titanium trialuminide (I4/mmm), vacancy-assisted La migration, substitutional on the Al site, paired with an Al vacancy, chemical potentials limited by the elemental phases or spontaneous vacancy formation, competing compounds neglected | DFT (r2SCAN) (remark: this method missed its lab check; diffusion in real samples may be far faster) | diffusion activation energy at the equilibrium vacancy concentration under Ti-rich conditions: 2.76 eV | diffusion activation energy at the equilibrium vacancy concentration under Al-rich conditions: 3.34 eV
nickel monosilicide (Pnma), vacancy-assisted Zn migration, substitutional on the Si site, paired with a Si vacancy, b < a < c setting, chemical potentials limited by the elemental phases or spontaneous vacancy formation, competing compounds neglected | optB86b-vdW on r2SCAN geometries (remark: the same calculation in r2SCAN missed its lab check; diffusion in real samples may be far faster) | diffusion activation energy at the equilibrium vacancy concentration under Ni-rich conditions: 2.21 eV | diffusion activation energy at the equilibrium vacancy concentration under Si-rich conditions: 3.19 eV
Ta4N3 (I4/mmm), vacancy-assisted Cu migration, on the Ta site next to a vacancy of Ta, ordered alloy, rich-limit μ from the elements or from spontaneous vacancy formation, ignoring other compounds | DFT (r2SCAN) (remark: this method missed its lab check; diffusion in real samples may be far faster) | diffusion activation energy at the equilibrium vacancy concentration under Ta-rich conditions: 4.36 eV | diffusion activation energy at the equilibrium vacancy concentration under N-rich conditions: 4.08 eV
AlTiN2 (I41/amd), vacancy-assisted Au migration, ordered alloy, substitutional on the N site, paired with a N vacancy | PBEsol on r2SCAN geometries (remark: the same calculation in r2SCAN missed its lab check; diffusion in real samples may be far faster) | activation energy for diffusion including the vacancy formation energy relative to N2: 6.34 eV
rhodium (Fm-3m), vacancy-assisted Al migration, substitutional on the Rh site, paired with V_Rh | optB86b-vdW on r2SCAN geometries (remark: the same calculation in r2SCAN missed its lab check on differences between solutes) | Q with thermal equilibrium vacancies: 3.64 eV | activation energy for diffusion with a frozen-in vacancy concentration: 1.60 eV
tungsten disilicide (I4/mmm), vacancy-assisted Ru migration, substitutional on the W site, paired with a W vacancy, chemical potentials limited by the elemental phases or spontaneous vacancy formation, competing compounds neglected | DFT (r2SCAN) (remark: this method missed its lab check; may not be converged with the cell's size; an upper bound; diffusion in real samples may be far faster) | diffusion activation energy at the equilibrium vacancy concentration under W-rich conditions: 10.02 eV | diffusion activation energy at the equilibrium vacancy concentration under Si-rich conditions: 9.08 eV
tungsten (Im-3m), vacancy-assisted Ru migration, substitutional on the W site, paired with V_W | DFT (r2SCAN) (remark: this method missed its lab check on differences between solutes) | Q with thermal equilibrium vacancies: 4.88 eV | activation energy for diffusion with a frozen-in vacancy concentration: 1.27 eV
tantalum nitride (P-6m2), vacancy-assisted Co migration, substitutional on the N site, paired with a N vacancy, chemical potentials limited by the elemental phases or spontaneous vacancy formation, competing compounds neglected | RPBE on r2SCAN geometries (remark: the same calculation in r2SCAN missed its lab check; a lower path may be missing; diffusion in real samples may be far faster) | diffusion activation energy at the equilibrium vacancy concentration under Ta-rich conditions: 4.21 eV | diffusion activation energy at the equilibrium vacancy concentration under N-rich conditions: 6.10 eV
TiN (Fm-3m), Ag migration by the vacancy mechanism, on Ti's site, paired with a vacancy of Ti, rich limits set by the pure elements or spontaneous vacancies, ignoring other compounds | DFT (r2SCAN) (remark: this method missed its lab check; diffusion in real samples may be far faster) | diffusion activation energy at the equilibrium vacancy concentration under Ti-rich conditions: 5.56 eV | diffusion activation energy at the equilibrium vacancy concentration under N-rich conditions: 3.34 eV
pentatitanium trisilicide (P63/mcm), vacancy-assisted Sn migration, substitutional on the Ti site, paired with a Ti vacancy, chemical potentials limited by the elemental phases or spontaneous vacancy formation, competing compounds neglected | PBEsol on r2SCAN geometries (remark: the same calculation in r2SCAN missed its lab check; an upper bound; diffusion in real samples may be far faster) | diffusion activation energy at the equilibrium vacancy concentration under Ti-rich conditions: 5.25 eV | diffusion activation energy at the equilibrium vacancy concentration under Si-rich conditions: 3.91 eV
nickel monoaluminide (Pm-3m), Al vacancy (V_Al) diffusion, self-diffusion, μ limits set by elemental reference phases or by vacancy formation energy reaching zero, no competing compounds included | DFT (r2SCAN) (remark: this method missed its lab check; an upper bound; diffusion in real samples may be far faster) | diffusion activation energy at the equilibrium vacancy concentration under Ni-rich conditions: 3.00 eV | diffusion activation energy at the equilibrium vacancy concentration under Al-rich conditions: 4.06 eV
ruthenium aluminide (Pm-3m), vacancy-assisted Li migration, substitutional on the Ru site, paired with a Ru vacancy, chemical potentials limited by the elemental phases or spontaneous vacancy formation, competing compounds neglected | PBEsol on r2SCAN geometries (remark: the same calculation in r2SCAN missed its lab check; an upper bound; diffusion in real samples may be far faster) | diffusion activation energy at the equilibrium vacancy concentration under Ru-rich conditions: 3.94 eV | diffusion activation energy at the equilibrium vacancy concentration under Al-rich conditions: 2.69 eV
vanadium aluminum carbide (P63/mmc), vacancy-assisted Ru migration, substitutional on the Al site, paired with V_Al | optB86b-vdW on r2SCAN geometries (remark: the same calculation in r2SCAN missed its lab check; diffusion in real samples may be far faster) | activation energy of diffusion with equilibrium vacancies, referenced to bulk Al: 3.95 eV
ditantalum nitride (P-31m), vacancy-assisted Ru migration, substitutional on the Ta site, paired with a Ta vacancy, chemical potentials limited by the elemental phases or spontaneous vacancy formation, competing compounds neglected | PBEsol on r2SCAN geometries (remark: the same calculation in r2SCAN missed its lab check; diffusion in real samples may be far faster) | diffusion activation energy at the equilibrium vacancy concentration under Ta-rich conditions: 5.61 eV | diffusion activation energy at the equilibrium vacancy concentration under N-rich conditions: 4.03 eV
molybdenum monocarbide (P-6m2), vacancy-assisted Al migration, substitutional on the Mo site, paired with a Mo vacancy, chemical potentials limited by the elemental phases or spontaneous vacancy formation, competing compounds neglected | RPBE on r2SCAN geometries (remark: the same calculation in r2SCAN missed its lab check; diffusion in real samples may be far faster) | diffusion activation energy at the equilibrium vacancy concentration under Mo-rich conditions: 7.69 eV | diffusion activation energy at the equilibrium vacancy concentration under C-rich conditions: 7.32 eV
scandium trialuminide (Pm-3m), vacancy-assisted In migration, substitutional on the Al site, paired with an Al vacancy, chemical potentials limited by the elemental phases or spontaneous vacancy formation, competing compounds neglected | optB86b-vdW on r2SCAN geometries (remark: the same calculation in r2SCAN missed its lab check; diffusion in real samples may be far faster) | diffusion activation energy at the equilibrium vacancy concentration under Al-rich conditions: 2.28 eV | diffusion activation energy at the equilibrium vacancy concentration under Sc-rich conditions: 1.64 eV
tantalum disilicide (P6222), vacancy-assisted Co migration, substitutional on the Ta site, paired with a Ta vacancy, chemical potentials limited by the elemental phases or spontaneous vacancy formation, competing compounds neglected | optB86b-vdW on r2SCAN geometries (remark: the same calculation in r2SCAN missed its lab check; an upper bound; a lower path may be missing; diffusion in real samples may be far faster) | diffusion activation energy at the equilibrium vacancy concentration under Ta-rich conditions: 7.97 eV | diffusion activation energy at the equilibrium vacancy concentration under Si-rich conditions: 6.61 eV
vanadium nitride (P-6m2), vanadium vacancy (Va_V) diffusion, self-diffusion, μ limits set by elemental reference phases or by vacancy formation energy reaching zero, no competing compounds included | RPBE on r2SCAN geometries (remark: the same calculation in r2SCAN missed its lab check; diffusion in real samples may be far faster) | diffusion activation energy at the equilibrium vacancy concentration under V-rich conditions: 6.55 eV | diffusion activation energy at the equilibrium vacancy concentration under N-rich conditions: 4.60 eV
dimolybdenum nitride (I41/amd), vacancy-assisted Ni migration, substitutional on the Mo site, paired with a Mo vacancy, chemical potentials limited by the elemental phases or spontaneous vacancy formation, competing compounds neglected | PBEsol on r2SCAN geometries (remark: the same calculation in r2SCAN missed its lab check; the host's order may not be its lowest; the perfect host can distort, which makes this less sure; may not be converged with the cell's size; a lower path may be missing; diffusion in real samples may be far faster) | diffusion activation energy at the equilibrium vacancy concentration under Mo-rich conditions: 3.11 eV | diffusion activation energy at the equilibrium vacancy concentration under N-rich conditions: 2.81 eV
copper dialuminide (I4/mcm), vacancy-assisted Zr migration, substitutional on the Al site, paired with an Al vacancy, chemical potentials limited by the elemental phases or spontaneous vacancy formation, competing compounds neglected | optB86b-vdW on r2SCAN geometries (remark: the same calculation in r2SCAN missed its lab check; an upper bound; diffusion in real samples may be far faster) | diffusion activation energy at the equilibrium vacancy concentration under Cu-rich conditions: 1.81 eV | diffusion activation energy at the equilibrium vacancy concentration under Al-rich conditions: 2.05 eV
AlTa2C (P63/mmc), vacancy-assisted W migration, substitutional on the Al site, paired with V_Al | DFT (r2SCAN) (remark: this method missed its lab check; diffusion in real samples may be far faster) | activation energy of diffusion with equilibrium vacancies, referenced to bulk Al: 4.45 eV
tantalum (Im-3m), vacancy-assisted Cu migration, substitutional on the Ta site, paired with V_Ta | PBEsol on r2SCAN geometries (remark: the same calculation in r2SCAN missed its lab check on differences between solutes) | Q with thermal equilibrium vacancies: 3.92 eV | activation energy for diffusion with a frozen-in vacancy concentration: 0.65 eV
tantalum hemicarbide (P-3m1), vacancy-assisted Ni migration, substitutional on the Ta site, paired with a Ta vacancy, chemical potentials limited by the elemental phases or spontaneous vacancy formation, competing compounds neglected | optB86b-vdW on r2SCAN geometries (remark: the same calculation in r2SCAN missed its lab check; diffusion in real samples may be far faster) | diffusion activation energy at the equilibrium vacancy concentration under Ta-rich conditions: 7.86 eV | diffusion activation energy at the equilibrium vacancy concentration under C-rich conditions: 6.87 eV
WC (P-6m2), Si migration by the vacancy mechanism, on W's site, paired with a vacancy of W, rich limits set by the pure elements or spontaneous vacancies, ignoring other compounds | RPBE on r2SCAN geometries (remark: the same calculation in r2SCAN missed its lab check; diffusion in real samples may be far faster) | diffusion activation energy at the equilibrium vacancy concentration under W-rich conditions: 8.59 eV | diffusion activation energy at the equilibrium vacancy concentration under C-rich conditions: 8.18 eV
ZrB2 (P6/mmm), Ni migration by the vacancy mechanism, on Zr's site, paired with a vacancy of Zr, rich limits set by the pure elements or spontaneous vacancies, ignoring other compounds | PBEsol on r2SCAN geometries (remark: the same calculation in r2SCAN missed its lab check; may not be converged with the cell's size; an upper bound; a lower path may be missing; diffusion in real samples may be far faster) | diffusion activation energy at the equilibrium vacancy concentration under Zr-rich conditions: 10.05 eV | diffusion activation energy at the equilibrium vacancy concentration under B-rich conditions: 6.81 eV
molybdenum disilicide (I4/mmm), vacancy-assisted Cu migration, substitutional on the Mo site, paired with a Mo vacancy, chemical potentials limited by the elemental phases or spontaneous vacancy formation, competing compounds neglected | optB86b-vdW on r2SCAN geometries (remark: the same calculation in r2SCAN missed its lab check; may not be converged with the cell's size; an upper bound; diffusion in real samples may be far faster) | diffusion activation energy at the equilibrium vacancy concentration under Mo-rich conditions: 9.29 eV | diffusion activation energy at the equilibrium vacancy concentration under Si-rich conditions: 7.91 eV
TiSi2 (Fddd), Zn migration by the vacancy mechanism, on Si's site, paired with a vacancy of Si, axes a < b < c, rich limits set by the pure elements or spontaneous vacancies, ignoring other compounds | RPBE on r2SCAN geometries (remark: the same calculation in r2SCAN missed its lab check; diffusion in real samples may be far faster) | diffusion activation energy at the equilibrium vacancy concentration under Ti-rich conditions: 2.20 eV | diffusion activation energy at the equilibrium vacancy concentration under Si-rich conditions: 2.98 eV
zirconium nitride (Fm-3m), vacancy-assisted Ti migration, substitutional on the Zr site, paired with a Zr vacancy, chemical potentials limited by the elemental phases or spontaneous vacancy formation, competing compounds neglected | RPBE on r2SCAN geometries (remark: the same calculation in r2SCAN missed its lab check; diffusion in real samples may be far faster) | diffusion activation energy at the equilibrium vacancy concentration under Zr-rich conditions: 5.55 eV | diffusion activation energy at the equilibrium vacancy concentration under N-rich conditions: 3.58 eV
hafnium nitride (Fm-3m), vacancy-assisted Pt migration, substitutional on the N site, paired with a N vacancy, chemical potentials limited by the elemental phases or spontaneous vacancy formation, competing compounds neglected | DFT (r2SCAN) (remark: this method missed its lab check; diffusion in real samples may be far faster) | diffusion activation energy at the equilibrium vacancy concentration under Hf-rich conditions: 3.25 eV | diffusion activation energy at the equilibrium vacancy concentration under N-rich conditions: 4.13 eV
titanium (P63/mmc), vacancy-assisted Al migration, substitutional on the Ti site, paired with V_Ti | optB86b-vdW on r2SCAN geometries (remark: the same calculation in r2SCAN missed its lab check on differences between solutes) | Q with thermal equilibrium vacancies: 2.97 eV | activation energy for diffusion with a frozen-in vacancy concentration: 0.79 eV
Hf (P63/mmc), W migration by the vacancy mechanism, on Hf's site, paired with a vacancy of Hf | optB86b-vdW on r2SCAN geometries (remark: the same calculation in r2SCAN missed its lab check on differences between solutes) | Q with thermal equilibrium vacancies: 3.02 eV | activation energy for diffusion with a frozen-in vacancy concentration: 0.69 eV
molybdenum (Im-3m), vacancy-assisted Cu migration, substitutional on the Mo site, paired with V_Mo | RPBE on r2SCAN geometries (remark: the same calculation in r2SCAN missed its lab check on differences between solutes) | Q with thermal equilibrium vacancies: 3.78 eV | activation energy for diffusion with a frozen-in vacancy concentration: 0.99 eV